r²SCAN+rVV10 predicts that monolayer SnSe2 on a polar monolayer of CuInP2Se6 (√3×√3 on 1×1 cells, rotated by 30°, the polar layer strained to fit) (remark: not checked against measurements) has an equi-biaxial in-plane strain ε_∥ in CuInP2Se6 of 3.01 %, a magnitude of the electrostatic potential step across a lone CuInP2Se6 layer on this lattice of 0.375 V and an equi-biaxial in-plane strain ε_∥ in SnSe2 of 0.00 %.
r²SCAN-D4//ωB97X-D3(BJ) gives the gas-phase dissociative ionization e⁻ + MoCp(CO)3 → Mo(CO)3⁺ + Cp + 2 e⁻ (remark: not checked against measurements) a thermodynamic threshold (T = 0 K) of 11.90 eV.
LAK on r²SCAN geometries predicts that a Ga atom (neighbours O at 1.85, 1.87, 1.89 and 2.08 Å; H at 1.76 Å; nearest metal In at 3.12 Å; 1.76 Å from the defect) at interstitial H (charge -1; as H on metal; nearest metals Ga at 1.8 Å, In at 2.1 Å, Zn at 2.6 Å, Zn at 2.7 Å and In at 3.0 Å) in amorphous In-Ga-Zn oxide (In:Ga:Zn = 2:1:1) (remark: such values missed their lab check; a learned potential made the glass; usually not the lowest form at this charge) has a C_Q(⁷¹Ga) of -11.9 MHz and an EFG tensor asymmetry of 0.68.
r²SCAN predicts that zinc at the coincidence-lattice interface of copper (111) with the tantalum-terminated (0001) face of WC-type TaN (lowest-energy site, one solute atom per 0.66 nm², 4:3 surface unit cell match, twist angle 30°, TaN strain -0.6% and -0.6%) (remark: an idealized interface, with no sites tried inside the TaN) has a shortest Zn-Cu distance from the solute of 2.37 Å, a shortest Zn-Ta distance from the solute of 2.85 Å, a net atomic charge of the Zn solute (Bader) of 0.01 e and a zinc solute atomic volume from Voronoi analysis of 12.5 Å3.
DD-r²SCAN predicts that Ti at the Hf position (Ti_Hf) in ferroelectric orthorhombic hafnium oxide (spin magnetic moments of 1 and 0 μB in charge states +1 and 0, respectively) (remark: the same atoms are lower as another defect) has a mass-weighted lattice relaxation ΔQ between the +1 and 0 charge states of 3.33 amu^½ Å and a largest atomic displacement between the +1 and 0 charge states of 0.20 Å.
r²SCAN predicts that a Zn atom (bonded to 4 O; 3.56 Å from the defect) at an O vacancy holding two H (charge +2; as one H on metal and a hydroxyl; the missing O was bonded to 3 Ga; nearest metals Ga at 1.8 Å, Ga at 1.9 Å, Ga at 2.2 Å, Ga at 3.4 Å and Ga at 3.7 Å) in amorphous Ga-Zn oxide (Ga:Zn = 5:1) (remark: such values missed their lab check; a learned potential made the glass) has an electric quadrupole interaction constant C_Q(⁶⁷Zn) of 32.1 MHz and an EFG tensor asymmetry of 0.33.
HSE gives a pair made of N at the O position and F at the O position (N_O–F_O) in wurtzite zinc oxide [P6_3mc] (charge +1, spin 1/2, about Cs symmetry, nucleus: Zn with 1 N at 1.91 Å and 2 O at 1.92 Å, 1.91 Å from the atom with the most spin) (remark: the isotropic part lacks core polarization) a smallest-magnitude principal value of the ⁶⁷Zn hyperfine tensor of -29.9 MHz, a ⁶⁷Zn principal hyperfine coupling constant (intermediate in magnitude) of -30.1 MHz and a ⁶⁷Zn principal hyperfine coupling constant (largest in magnitude) of -38.6 MHz.
r²SCAN+rVV10 gives the band of the N-H stretch of hydrogen-bonded NH2 bonded to Hf and Si (one mode per cell) at the reacting site after the step N-H* + Hf(OMe)4 → N-Hf(OMe)3* + MeOH on NH2/NH-terminated β-Si3N4(0001) (6.0 NH2 nm⁻², 6.0 NH nm⁻²) (simulation cell of 1.5 nm²) (remark: the product may have lower forms) a ⟨d⟩ of the stretching bonds of 1.025 Å, a Cartesian force constant of the bonded pair projected onto the bond axis of 36.7 eV/Å² and a hydrogen-bonded H···O separation of 1.90 Å.
r²SCAN+rVV10 predicts that a surface N atom (bonded to 2 H, and to Si of the adsorbate; donating an H bond to N; 3.0 Å above the adsorbate-free surface's top heavy atom) beside reacted SiCl4 (split into Cl3H2NSi (with NH2 from the slab, with no bond to the surface) and Cl (on Al)) on AlN(0001) surface with 3/4 of the topmost Al atoms terminated by NH2 and the remaining 1/4 by NH3 (adsorbate coverage of 1.00 per nm²) (remark: the slab has an unscreened polarization field; other products may be lower) has a shortest N-H bond distance of 1.01 Å, a maximum N–H bond length of 1.02 Å, a substrate–adsorbate bond distance d(N–Si) of 1.67 Å and a r(H···N) as hydrogen-bond donor of 2.16 Å.
DD-PBE0 gives interstitial O in amorphous In-Ga-Zn oxide (In:Ga:Zn = 2:1:2) (at a site where it rests at charge 0 as a peroxide ion, with O bonded to Ga at 1.93 Å, In at 2.32 Å, In at 2.50 Å, and O bonded to Ga at 1.99 Å, Zn at 2.05 Å, Fermi level at the conduction band minimum, against ½O2) (remark: a learned potential made the glass; not checked against measurements, and a related check on crystals missed; one site in one model; includes a lasting rearrangement of the glass) an E_form, charge state -2 of -1.16 eV.
HSE06-D3(BJ)//r²SCAN+rVV10 gives the reaction Zr* + 4 F* + H(Me2amd)(g) → Zr vacancy + ZrF3(Me2amd)(g) + HF(g) (Me2amd = N,N'-dimethylacetamidinate) at a top Zr atom (originally bonded to 6 F) on β-ZrF4 (100) facet (cell area 1.54 nm²) (remark: r2SCAN+rVV10 missed its lab check on which materials etch) an overall reaction energy per removed atom of 3.33 eV.
scalar-relativistic r²SCAN gives the isolated neutral Si–Bi diatomic system (classical trajectories on the repulsive branch of the lowest potential curve found, at the stated c.m. energy) (remark: not checked against measurements) a transport cross-section σ_tr at E = 100 eV of 4.36 Å², a transport cross-section σ_tr at E = 300 eV of 2.67 Å², a transport cross-section σ_tr at E = 1000 eV of 1.42 Å² and a transport cross-section σ_tr at E = 3000 eV of 0.707 Å².
r²SCAN gives SiO2 [P3121] (α-quartz structure, in tension along [2-1-10], other stresses relaxed) (remark: past the first instability in r2SCAN) a stored elastic energy at 35% elongation of 556.6 meV atom⁻¹ and a stored elastic energy at 36.2% elongation of 596.7 meV atom⁻¹.
rev-vdW-DF2 gives the band of the antisymmetric Al-F stretch of F bonded to two Al (mixed with the skeletal bend at Al bonded to three F and three O; the higher in wavenumber of 2 such; one mode per cell) on fluorinated α-Al2O3(0001), with 15.3 bridging F per nm² (simulation cell of 1.4 nm²) (remark: such values missed their lab check in r2SCAN+rVV10) a harmonic frequency ω of 565 cm-1.
LC-ωPBE-D3(BJ)/SMD//B3LYP-D4 gives the aqueous cleavage of the Si-N bond of Si(NH2)2F-N(SiH3)2 (a cluster model of silicon nitride) by acid hydrolysis with H3O⁺ (3 further explicit waters, etchant at 1 mol/L, associative path) (remark: this method missed its lab check) a free energy of the pre-reaction complex with respect to the isolated reactants at 25 °C of 8.8 kJ mol⁻¹, a free energy of the Si–O bond-forming transition state TS1 relative to the isolated reactants at 25 °C of 24.8 kJ mol⁻¹, a relative Gibbs energy of intermediate 1 (adduct, 25 °C, separated reactants = 0) of -6.0 kJ mol⁻¹, a ΔG‡(TS2, H transfer) measured from the separated reactants at 25 °C of 2.3 kJ mol⁻¹, a relative Gibbs energy of the adduct INT2 (25 °C, separated reactants as zero) of -2.2 kJ mol⁻¹ and a free energy of adduct intermediate IM3 with respect to the isolated reactants at 25 °C of -60.8 kJ mol⁻¹.
rev-vdW-DF2 gives PF3 adsorbed on Ru/Si-terminated CsCl-type RuSi(110) (A = 0.97 nm²) (remark: not checked against measurements; at best metastable in rev-vdW-DF2; a forced packing, past saturation) an average adsorption energy per adsorbate at a coverage of 7.2 nm⁻² (negative if bound) of -0.29 eV.
PBE0-D3(BJ) predicts that the gas-phase reaction RuH2(CO)4 → RuH(CO)4 + H has a Ru-H bond distance to the departing ligand in the reactant complex of 1.634 Å, a total Wiberg-Mayer bond index to the leaving ligand of 0.55, a relaxed bond stiffness (inverse compliance) of the bond being cleaved of 222 N/m, a net Bader charge on the leaving group in the reactant of -0.17 e and an electronic dissociation energy to unrelaxed fragments of 313 kJ mol⁻¹.
r²SCAN+rVV10 predicts that tetragonal ZrO2 (P42/nmc) with cation sites 6.25% occupied by Al and O sites 1.56% vacant for compensation and 3.12% vacant uncompensated (unstressed, disorder represented by a single Zr30Al2O61 quasirandom cell) (remark: not checked against measurements) has an arithmetic mean of the Voigt and Reuss bulk moduli of 190 GPa and a modulus of rigidity (Hill average) of 67 GPa.
LAK on r²SCAN geometries gives an O atom (bonded to 1 In, 1 Ga and 1 Zn; to 1 In, 1 Ga and 2 Zn without the defect; 1.88 Å from the defect) at interstitial H (charge -1; as a hydroxyl; nearest metals In at 2.5 Å, In at 2.6 Å, In at 2.8 Å, Zn at 2.8 Å and Ga at 3.0 Å) in amorphous In-Ga-Zn oxide (In:Ga:Zn = 1:1:2) (remark: such values missed their lab check; a learned potential made the glass; metals trap two of the electrons, and in HSE06 such forms are almost never as stable as charge +1; includes a lasting rearrangement of the glass) a nuclear quadrupole coupling constant C_Q of ¹⁷O of 3.33 MHz.
transition-state theory on optB88-vdW//r²SCAN+rVV10 gives the reaction Mo(PhEt)2 → C16H19Mo* + H* (by C-H scission, on the surface's metal atoms; Mo(PhEt)2 = bis(ethylbenzene)molybdenum) at a full inhibitor layer of 3-hexyne (bound by hexyne → C6H9* + ½ H2; 2.8 per nm²), less one molecule per cell, on clean TiN(100) (1.78 nm² supercell, gas pressure 10 Pa) (remark: not checked against measurements; an unconfirmed saddle; with estimated vibrations) an Arrhenius E_a of the reaction from the adsorbed state at 250 °C of 1.35 eV and a log10[k(250 °C)/s⁻¹] for the adsorbed precursor state reacting of -0.2.
RPBE//rev-vdW-DF2 predicts that N2H4 on Mo(110) in the presence of preadsorbed Cp (1.7 × 10¹⁴ cm⁻²) (A = 1.75 nm²) (remark: the same calculation in rev-vdW-DF2 missed its lab check on clean surfaces) has an E_ads (negative if bound) of -0.49 eV.
optB88-vdW//rev-vdW-DF2 gives the elementary step *Al(N(CH3)2)3F → *Al(N(CH3)2)3 + *F over the Al-terminated Al3Ti (110) facet (remark: this method puts whole depositions too far uphill) a ΔE of reaction with adsorbates at infinite separation of 0.10 eV.
HSE06 on r²SCAN geometries gives an O atom (bonded to 1 Ga and 2 Zn; 3.05 Å from the defect) at interstitial H (charge -1; as a hydroxyl; nearest metals Zn at 2.5 Å, Ga at 2.7 Å, In at 2.9 Å, Ga at 3.3 Å and Ga at 3.6 Å) in InGaZnO4 in a low-density amorphous state at 5.24 g/cm³ (remark: such values missed their lab check; a learned potential made the glass; metals trap two of the electrons, and in HSE06 such forms are almost never as stable as charge +1; includes a lasting rearrangement of the glass; the sign means little, as η is near 1) a nuclear quadrupole coupling constant C_Q of ¹⁷O of 4.12 MHz.
r²SCAN gives interstitial Ta (Ta_i) in 4H-silicon carbide [P6_3mc] (spin magnetic moments of 0 and 1 μB in charge states +3 and +2, respectively) (remark: such values missed their lab check) an emission FWHM at 0 K for electron capture in charge state +3 of 0.34 eV.
HISS + transition-state theory with a kT/h prefactor predicts that a Si DB with three O nearest neighbours near the Si(001)/SiO2 interface (model #3) (3.6 Å into the amorphous SiO2 from interface 2, total charge 0, reaction: Si• + H2O → Si-OH + H) (remark: one path at one site in one model; the released atom ends up bonded, not free; not checked against measurements) has a log10 of the forward rate constant (s⁻¹) from the ZPE-corrected barrier at 125 °C of 1.0 and a log10 of the forward rate constant (s⁻¹) from the ZPE-corrected barrier at 400 °C of 6.1.
PBE0-D3(BJ)//ωB97X-D3(BJ) gives gaseous Hf(SiMe3)(OMe)3 (name: trimethoxo(trimethylsilyl)hafnium) (remark: not checked against measurements; the ion is at best metastable; a dipole-bound anion wouldn't show in this basis) an AEA of -0.33 eV.
r²SCAN-D4//ωB97X-D3(BJ) predicts that gas-phase CFClI fragmenting into CClI and atomic fluorine (remark: not checked against measurements) has a bond dissociation energy D_0 of 4.44 eV.
B3LYP-D4/C-PCM predicts that the second transition state of Si-O bond breaking during aqueous etching of SiO2 with HF (modeled by the Si(OSiH3)(OH)2-OH cluster) (3 further explicit waters, etchant at 1 mol/L, associative path; at this point: H transfer) has a Si(central)–O(leaving) bond length of 1.658 Å and an imag. freq. (abs. value) of 471 cm-1.
binary-encounter-Bethe (BEB) theory on Hartree-Fock orbitals with an ωB97M-V threshold gives gaseous ZrOI2 (name: diiodooxozirconium) (remark: not checked against measurements; Hartree-Fock's electronic state may differ from DFT's) a total electron-impact ionization cross section Q_ion(70 eV) of 15.0 Å², a total electron-impact ionization cross section Q_ion(100 eV) of 14.1 Å², a total electron-impact ionization cross section Q_ion(200 eV) of 10.7 Å², a total electron-impact ionization cross section Q_ion(500 eV) of 6.07 Å² and a total electron-impact ionization cross section Q_ion(1000 eV) of 3.64 Å².
ωB97M-V//ωB97X-D3(BJ) predicts that the gas-phase dissociation TeF5⁻ → TeF4⁻ + F (remark: not checked against measurements) has a ΔE_diss(0 K) of 4.87 eV.
ωB97M-V/SMD//B3LYP-D4 with 12 explicit outer waters plus a DLPNO-CCSD(T) correction found without them predicts that the displacement of 3 H2O from [Hg(H2O)6]²⁺(aq) by C2O4²⁻(aq) to form [Hg(C2O4)(H2O)3](aq) (ligand, in any protonation state: oxalate) (remark: the same calculation in ωB97M-V/SMD missed its lab check; the method's mean absolute error on like measurements is 2.3 log units) has a common logarithm of the equilibrium binding constant at 25 °C of 10.8.
r²SCAN+rVV10//rev-vdW-DF2 gives the reaction CH3CCH* → CH3CC* + H* on N-terminated ε-TaN(10-11) (remark: not checked against measurements) a ΔE of reaction with adsorbates at infinite separation of 0.02 eV.